Simulation summary

Al2Y3Zn3 (space group Cmcm, orthorhombic), (100)-oriented surface, Al2Y3Zn3 termination above Al2Y3Zn3 / r2SCAN / surface energy 1.34 J/m²